Calculations on an Al–Al defect pair (Al_Si–Al_Si) in 4H-SiC in P6_3mc, no. 186 (4H polytype, charge -1, spin 1/2, on the hexagonal site of Si and the hexagonal site of Si, about Cs symmetry, nucleus: C with 4 Si at 1.88 to 1.89 Å, 3.0 Å from the atom with the most spin, mean of 2 alike) with DD-PBE0 on HSE06 geometries yield an isotropic ¹³C hyperfine coupling constant of 1.11 MHz, a dipolar ¹³C hyperfine coupling constant T (A∥ = a_iso + 2T) of 2.45 MHz and a Voronoi atomic spin population ρ of 0.020 electrons.

Calculations on Ru on C's site in C in Fd-3m (charge +1, spin 1/2, about D2d symmetry, nucleus: C with 3 C at 1.51 to 1.52 Å and 1 Ru at 1.82 Å, 1.82 Å from the atom with the most spin, mean of 4 alike) with PBEsol on HSE06 geometries (remark: another electronic state than HSE06's; not a gapped ground state in this method) yield an isotropic ¹³C hyperfine coupling constant of -4.21 MHz, a dipolar ¹³C hyperfine coupling constant T (A∥ = a_iso + 2T) of 0.70 MHz and a Voronoi atomic spin population ρ of 0.007 electrons.

With DFT-HSE06, we obtain for a H–C defect pair (H_i–C_O) in ferroelectric orthorhombic HfO2 (charge 0, spin 1/2, on the O site with 3 Hf at a mean 2.10 Å, about C1 symmetry, nucleus: C with 1 H at 1.10 Å and 3 Hf at 2.14 to 2.29 Å, part of the defect and with the most spin) (remark: this charge is never the stable one; the electron may be partly the host's own) an isotropic ¹³C hyperfine coupling constant of 39.3 MHz, a dipolar ¹³C hyperfine coupling constant T (A∥ = a_iso + 2T) of 62.7 MHz, a Voronoi atomic spin population ρ of 0.656 electrons, a s-projected spin magnetization within the atom's PAW sphere of 0.018 electrons and a site-projected net spin of p character (PAW sphere) of 0.351 electrons.

Calculations on a Mg–C defect pair (Mg_Al–C_Al) in α-Al2O3 in R-3c, no. 167 (charge +3, spin 3/2, about C1 symmetry, nucleus: C with 3 O at 1.28 to 1.31 Å, part of the defect, 2.8 Å from the atom with the most spin) with DD-PBE0 on HSE06 geometries (remark: the ground state is unsure) yield an isotropic ¹³C hyperfine coupling constant of -0.13 MHz, a dipolar ¹³C hyperfine coupling constant T (A∥ = a_iso + 2T) of 0.53 MHz and a Voronoi atomic spin population ρ of 0.004 electrons.

Calculations on a C–C defect pair (C_N–C_B) in h-BN in P6_3/mmc, no. 194 (at the measured lattice, charge -1, spin 1/2, about C2v symmetry, nucleus: C with 1 C at 1.40 Å and 2 N at 1.41 to 1.42 Å, part of the defect and with the most spin) with DD-PBE0 on HSE06 geometries yield an isotropic ¹³C hyperfine coupling constant of 65.0 MHz, a dipolar ¹³C hyperfine coupling constant T (A∥ = a_iso + 2T) of 52.9 MHz and a Voronoi atomic spin population ρ of 0.436 electrons.

Calculations on C on N's site next to C on N's site in wurtzite AlN in P63mc (charge +1, spin 1/2, about Cs symmetry, nucleus: C with 1 C at 1.61 Å and 4 Al at 1.87 to 2.30 Å, part of the defect and with the most spin, mean of 2 alike) with DD-PBE0 on HSE06 geometries (remark: this charge is never the stable one) yield an isotropic ¹³C hyperfine coupling constant of 14.6 MHz, a dipolar ¹³C hyperfine coupling constant T (A∥ = a_iso + 2T) of 30.8 MHz and a Voronoi atomic spin population ρ of 0.318 electrons.